Task: estimate the r2SCAN result for a slab model of the (110) surface of Cs2RbScF6 (slab thickness of about 13 Å, indexed in the ordered cell, F atoms nearest the surface replaced with H).
Answer: CBM depth below vacuum 1.07 eV

Task: estimate the PBEsol result for the (100) surface of Ag2CdGeS4 (space group I-42m) (d_slab = 5.6 Å).
Answer: CBM depth below vacuum 4.60 eV

Task: estimate the MS-B86bl result for the (11-20) surface of PbSn2Se2Te (space group P3m1) (8.6 Å film).
Answer: CBM depth below vacuum 3.51 eV

Task: estimate the mTASK result for the (010) surface of Cd3Se2Te (space group Cc) (3.8 Å film).
Answer: CBM depth below vacuum 2.55 eV

Task: estimate the HSE06+D3 result for a nanosheet of Ga2SnI6 (space group R3) (2L).
Answer: CBM depth below vacuum 3.42 eV

Q: What does r2SCAN give for the (100) surface of perovskite CaSnO3 (d_slab = 11.4 Å)?
A: The CBM depth below vacuum is 4.33 eV.

Task: estimate the TASK result for the (110) surface of La2PtN2 (space group I4/mmm) (d_slab = 10.5 Å).
Answer: CBM depth below vacuum 1.87 eV

Q: What does LDA give for the (110) surface of KVCl6 (space group F-43m) (d_slab = 13.6 Å)?
A: The CBM depth below vacuum is 6.48 eV.

Q: What does r2SCAN give for the (11-20) surface of CdSnS2 (space group P63mc) (4.0 Å film)?
A: The CBM depth below vacuum is 3.26 eV.

Q: What does TASK give for the (010) surface of YNbIr2Sb2 (space group Pmn21) (d_slab = 9.0 Å)?
A: The CBM depth below vacuum is 2.62 eV.

Task: estimate the MS1 result for a neutral Sb-on-Sc antisite (site 1 of 2) in a sheet of Sc2Bi2Sb2Te9 (cell size N_atoms = 30) (remark: doubtful).
Answer: CBM depth below vacuum 4.20 eV

Task: estimate the HISS result for the (001) surface of Y2Se3 (space group Fddd) (d_slab = 12.1 Å).
Answer: CBM depth below vacuum 3.17 eV

Task: estimate the LAK result for the (100) surface of MgZrTiO5 (space group C2/m) (d_slab = 10.0 Å).
Answer: CBM depth below vacuum 4.32 eV

Q: What does vdW-DF3-opt2 give for a nanosheet of HfS2Cl2 (space group C2/m) (2L)?
A: The CBM depth below vacuum is 4.51 eV.

Task: estimate the WC result for the (11-20) surface of BaSrSeTe (space group R3m) (d_slab = 11.6 Å).
Answer: CBM depth below vacuum 2.49 eV

Q: What does r2SCAN give for the (100) surface of MgCdZn4O6 (space group C2/m) (d_slab = 6.5 Å)?
A: The CBM depth below vacuum is 4.34 eV.

Q: What does r2SCAN+D3(BJ) give for a sheet of Ca2CdI6 (space group P-31m) (1 layer)?
A: The CBM depth below vacuum is 3.59 eV.

Q: What does HISS give for the (100) surface of Ba2MgS2I2 (space group I4/mmm) (d_slab = 12.4 Å)?
A: The CBM depth below vacuum is 2.00 eV.

Task: estimate the r2SCAN result for the (11-20) surface of SrCaZn2Si2 (space group P-3m1) (10.5 Å film).
Answer: CBM depth below vacuum 3.46 eV

Task: estimate the LDA result for the (100) surface of TeO2 (space group Ima2) (d_slab = 10.4 Å) (remark: doubtful: the cells may differ in a second way, such as a distortion that only some of them made, so their differences needn't come from the stated change).
Answer: CBM depth below vacuum 4.53 eV

Task: estimate the HSE06 result for the (001) surface of CsAuSe2S (space group C2/c) (3.5 Å film).
Answer: CBM depth below vacuum 2.34 eV

Q: What does optB86b-vdW give for the (010) surface of orthorhombic AgInSe2 (d_slab = 12.8 Å)?
A: The CBM depth below vacuum is 4.85 eV.

Task: estimate the r2SCAN+D3(BJ) result for the (10-10) surface of ScAl5N6 (space group P31m) (d_slab = 14.3 Å).
Answer: CBM depth below vacuum 2.54 eV

Q: What does HSE06 give for the (010) surface of Sn2Te5 (space group C2/m) (6.4 Å film)?
A: The CBM depth below vacuum is 4.37 eV.

Task: estimate the HSE06 result for the (100) surface of Rb2NiBr5 (space group I4mm) (d_slab = 18.6 Å).
Answer: CBM depth below vacuum 5.94 eV

Task: estimate the r2SCAN+rVV10 result for the (11-20) surface of CsPbBiCl6 (space group P312) (14.6 Å film).
Answer: CBM depth below vacuum 3.12 eV

Q: What does r2SCAN+D3(BJ)-ATM give for the (11-20) surface of Ga3N2P (space group P3m1) (d_slab = 5.1 Å)?
A: The CBM depth below vacuum is 4.26 eV.

Q: What does r2SCAN+rVV10 give for a sheet of Zr3TiS8 (space group R-3m) (1 layer)?
A: The CBM depth below vacuum is 5.63 eV.

Task: estimate the optB88-vdW result for the (010) surface of Cu2HgGeS3Te (space group Cm) (d_slab = 7.9 Å).
Answer: CBM depth below vacuum 4.47 eV

Task: estimate the r2SCAN result for the (110) surface of GaVO4 (space group Cmcm) (d_slab = 4.6 Å).
Answer: CBM depth below vacuum 6.07 eV

Task: estimate the mTASK result for a nanosheet of Tl2ZrBr6 (space group R-3) (2L).
Answer: CBM depth below vacuum 3.26 eV

Q: What does PBEsol give for the (001) surface of KNaZnO2 (space group C2/c) (d_slab = 4.4 Å)?
A: The CBM depth below vacuum is 1.85 eV.